DFT results

N12 run on NbIrCo2 [P4/mmm], (110) in-plane biaxial strain of +1.6% finished: volume = 13.0 Å³/atom
PBEsol+D3(BJ) run on Cs2Sr2BiAs [P4mm] finished: directionally averaged hole effective mass (harmonic mean) = 0.732 m_0
DFT-r2SCAN run on Mg2Ag4Si2Se5S3 [P1] finished: calculated bandgap = 1.50 eV
DFT-r2SCAN run on TaPt5 [C2/m] finished: volume = 15.5 Å³/atom